First-principles data

Crystal  Symmetry  Method  Static dielectric constant
WLiRbO₄  I4̄  GGA-PBEsol  5.7